DFT results

Q: What does transition-state theory on r²SCAN+rVV10 give for the reaction Si(OH)(OtBu)3 → Si(OH)(OtBu)2* + OtBu* (Si(OH)(OtBu)3 = tris(tert-butoxy)(hydroxy)silane) at a full inhibitor layer of aniline (bound by aniline → C6H6N* + ½ H2; 2.7 per nm²) on W (110), bare (1.48 nm² supercell, gas pressure 10 Pa) (remark: not checked against measurements; from a constrained structure, not a true saddle; the final products' energy is unknown; with estimated vibrations)?
A: The log10 of the net rate per site in s⁻¹, ignoring competing reactions (150 °C) is -66.3, the log10 of the net rate per site in s⁻¹, ignoring competing reactions (250 °C) is -54.5 and the log10 of the net rate per site in s⁻¹, ignoring competing reactions (350 °C) is -46.4.

Task: estimate the transition-state theory on r²SCAN+rVV10 result for the reaction [C7H5O2]* + Ru(tmm)(CO)3 → [C7H5O2]Ru(tmm)(CO)2* + CO (Ru(tmm)(CO)3 = tricarbonyl(trimethylenemethane)ruthenium) at a full inhibitor layer of benzoic acid (bound by PhCOOH → C7H5O2* + ½ H2; 5.6 per nm²) on clean TiN (100) facet (1.78 nm² supercell, gas pressure 10 Pa) (remark: not checked against measurements; a structure isn't fully relaxed; from a constrained structure, not a true saddle; its electronic state is in doubt; other bonds change too; the final products' energy is unknown; with estimated vibrations).
Answer: log10 of the net rate per site in s⁻¹, ignoring competing reactions (150 °C) -185.7, log10 of the net rate per site in s⁻¹, ignoring competing reactions (250 °C) -150.7 and log10 of the net rate per site in s⁻¹, ignoring competing reactions (350 °C) -126.8

Q: What does transition-state theory on r²SCAN+rVV10 give for the reaction Ru(tmm)(CO)3 → Ru(tmm)(CO)2* + CO* (Ru(tmm)(CO)3 = tricarbonyl(trimethylenemethane)ruthenium) at a full inhibitor layer of (dimethylamino)dimethyl(octyl)silane (bound by SiMe2(nOct)(NMe2) → SiC12H28N* + ½ H2; 1.9 per nm²) on Ru (0001), bare (1.57 nm² supercell, gas pressure 10 Pa) (remark: not checked against measurements; from a constrained structure, not a true saddle; the rate leaves out the wait in a deeper state, so may be far too fast; the top may be a constrained point on the way into the layer; with estimated vibrations)?
A: The log10 of the net rate per site in s⁻¹, ignoring competing reactions (150 °C) is 2.1, the log10 of the net rate per site in s⁻¹, ignoring competing reactions (250 °C) is 1.4 and the log10 of the net rate per site in s⁻¹, ignoring competing reactions (350 °C) is 1.0.

Task: estimate the transition-state theory on rev-vdW-DF2//r²SCAN+rVV10 result for the reaction Ru(tmm)(CO)3 → Ru(CO)3* + tmm* (Ru(tmm)(CO)3 = tricarbonyl(trimethylenemethane)ruthenium) at a full inhibitor layer of benzenethiol (bound by PhSH → C6H5S* + ½ H2; 5.4 per nm²), less one molecule per cell, on Cu (111), bare (1.48 nm² supercell, gas pressure 10 Pa) (remark: not checked against measurements; a lower path may exist; from a constrained structure, not a true saddle; includes a rearrangement of the surface; the final products' energy is unknown; the inhibitors move aside, over an unknown barrier; the top may be a constrained point on the way into the layer; with estimated vibrations).
Answer: log10 of the net rate per site in s⁻¹, ignoring competing reactions (150 °C) -49.6, log10 of the net rate per site in s⁻¹, ignoring competing reactions (250 °C) -40.4 and log10 of the net rate per site in s⁻¹, ignoring competing reactions (350 °C) -34.0

Task: estimate the transition-state theory on rev-vdW-DF2//r²SCAN+rVV10 result for the reaction Mo(CO)6 → Mo(CO)5* + CO* at a full inhibitor layer of 3-hexyne (bound by hexyne → C6H9* + ½ H2; 3.3 per nm²) on Mo (110), bare (1.54 nm² supercell, gas pressure 10 Pa) (remark: not checked against measurements; an unconfirmed saddle; with estimated vibrations).
Answer: log10 of the net rate per site in s⁻¹, ignoring competing reactions (150 °C) -22.1, log10 of the net rate per site in s⁻¹, ignoring competing reactions (250 °C) -18.6 and log10 of the net rate per site in s⁻¹, ignoring competing reactions (350 °C) -16.1

Task: estimate the transition-state theory on r²SCAN+rVV10 result for the reaction N-H* + Ru(tmm)(CO)3 → N-Ru(CO)3(tmm·H)* (Ru(tmm)(CO)3 = tricarbonyl(trimethylenemethane)ruthenium) on Si(100)-(2×1):NH2,H (one pair per dimer, NH2 confined to one side of the dimer row) (1.18 nm² supercell, gas pressure 10 Pa) (remark: this method missed its lab check on sticking probabilities; the product can fall back, so it assumes a further step that takes 1 s; the saddle may be that of another motion; with estimated vibrations).
Answer: log10 of the net rate per site in s⁻¹, ignoring competing reactions (150 °C) -14.5, log10 of the net rate per site in s⁻¹, ignoring competing reactions (250 °C) -14.5, log10 of the net rate per site in s⁻¹, ignoring competing reactions (350 °C) -14.5 and log10 of the net rate per site in s⁻¹, ignoring competing reactions (450 °C) -14.4

Task: estimate the transition-state theory on ωB97M-V//r²SCAN+rVV10 result for the reaction Cl* + Hf(NEtMe)4 → NEtMe* + HfCl(NEtMe)3 (Hf(NEtMe)4 = tetrakis(ethylmethylamido)hafnium) on α-cristobalite SiO2(101) slab terminated with chlorine at 4.9 atoms/nm² (1.63 nm² supercell, gas pressure 10 Pa) (remark: r2SCAN+rVV10 missed its lab check on sticking probabilities; a lower path may exist).
Answer: log10 of the net rate per site in s⁻¹, ignoring competing reactions (150 °C) -6.4, log10 of the net rate per site in s⁻¹, ignoring competing reactions (250 °C) -6.1, log10 of the net rate per site in s⁻¹, ignoring competing reactions (350 °C) -5.8 and log10 of the net rate per site in s⁻¹, ignoring competing reactions (450 °C) -5.6

Task: estimate the transition-state theory on HSE06-D3(BJ)//r²SCAN+rVV10 result for the reaction [C8H17S]* + HfCp(NMe2)3 → NMe2* + [C8H17S]Hf(C5H5)(NMe2)2 (HfCp(NMe2)3 = (cyclopentadienyl)tris(dimethylamido)hafnium) at a full inhibitor layer of 1-octanethiol (bound by OctSH + OH* → C8H17S* + H2O; 4.2 per nm²) on amorphous HfO2 with 6.7 OH per nm² (1.19 nm² cell, gas at 10 Pa) (remark: not checked against measurements; from a constrained structure, not a true saddle; one patch of a glass that a learned potential made; the final products' energy is unknown; with estimated vibrations).
Answer: log10 of the net rate per site in s⁻¹, ignoring competing reactions (150 °C) -50.7, log10 of the net rate per site in s⁻¹, ignoring competing reactions (250 °C) -42.4 and log10 of the net rate per site in s⁻¹, ignoring competing reactions (350 °C) -36.7

Q: What does transition-state theory on rev-vdW-DF2//r²SCAN+rVV10 give for the reaction Ru(chd)(CO)3 → Ru(chd)(CO)2* + CO (Ru(chd)(CO)3 = tricarbonyl(1,3-cyclohexadiene)ruthenium) on amorphous RuO2 film on Ru(0001) bearing 3.8 OH/nm² (model of the native oxide on Ru) (1.57 nm² supercell, gas pressure 10 Pa) (remark: this method missed its lab check on sticking probabilities; a lower, reacted state exists; a structure isn't fully relaxed; its electronic state is in doubt; one patch of a glass that a learned potential made; other bonds change too; with estimated vibrations)?
A: The log10 of the net rate per site in s⁻¹, ignoring competing reactions (150 °C) is -3.8, the log10 of the net rate per site in s⁻¹, ignoring competing reactions (250 °C) is -3.4, the log10 of the net rate per site in s⁻¹, ignoring competing reactions (350 °C) is -3.2 and the log10 of the net rate per site in s⁻¹, ignoring competing reactions (450 °C) is -3.0.

Q: What does transition-state theory on rev-vdW-DF2//r²SCAN+rVV10 give for the reaction Ru(dmpd)* + H2 → RuH(dmpd)* + H* (with that H on an atom that held the fragment) on amorphous WO3 with 4.1 OH per nm² (a model of tungsten's native oxide), carrying the product of O-H* + Ru(dmpd)2 → O-Ru(dmpd)* + Hdmpd (1.46 nm² cell, gas at 10 Pa) (remark: not checked against measurements; an unconfirmed saddle; one patch of a glass that a learned potential made; the path was followed in a higher electronic state; the precursor's own reaction is doubtful; the product can fall back, so it assumes a further step that takes 1 s; with estimated vibrations)?
A: The log10 of the net rate per site in s⁻¹, ignoring competing reactions (150 °C) is -18.8, the log10 of the net rate per site in s⁻¹, ignoring competing reactions (250 °C) is -17.3, the log10 of the net rate per site in s⁻¹, ignoring competing reactions (350 °C) is -16.2 and the log10 of the net rate per site in s⁻¹, ignoring competing reactions (450 °C) is -15.4.

Q: What does transition-state theory on rev-vdW-DF2//r²SCAN+rVV10 give for the reaction O-H* + Ru(EtCp)2 → O-Ru(EtCp)* + EtCpH (Ru(EtCp)2 = bis(ethylcyclopentadienyl)ruthenium) at a full inhibitor layer of butanethiol (bound by BuSH + OH* → C4H9S* + H2O; 5.5 per nm²), less one molecule per cell, on hydroxylated wurtzite ZnO(0001) (5.6 bridging OH/nm²) (1.44 nm² supercell, gas pressure 10 Pa) (remark: not checked against measurements; from a constrained structure, not a true saddle; the final products' energy is unknown; the polar slab has an unscreened field; with estimated vibrations)?
A: The log10 of the net rate per site in s⁻¹, ignoring competing reactions (150 °C) is -52.6, the log10 of the net rate per site in s⁻¹, ignoring competing reactions (250 °C) is -42.8 and the log10 of the net rate per site in s⁻¹, ignoring competing reactions (350 °C) is -36.2.

Task: estimate the transition-state theory on HSE06-D3(BJ)//r²SCAN+rVV10 result for the reaction Ru(acac)(CO)2* + H2 → RuH(CO)2* + Hacac on amorphous Si3N4 with 4.3 NH2 and 4.3 NH per nm², carrying the product of N-H* + Ru(acac)2(CO)2 → N-Ru(acac)(CO)2* + Hacac (2.33 nm² supercell, gas pressure 10 Pa) (remark: not checked against measurements; its edge-sharing tetrahedra may be unusually reactive; one patch of a glass that a learned potential made; the precursor's own reaction is doubtful; the slab has a lower form).
Answer: log10 of the net rate per site in s⁻¹, ignoring competing reactions (150 °C) -5.1, log10 of the net rate per site in s⁻¹, ignoring competing reactions (250 °C) -3.7, log10 of the net rate per site in s⁻¹, ignoring competing reactions (350 °C) -2.7 and log10 of the net rate per site in s⁻¹, ignoring competing reactions (450 °C) -2.0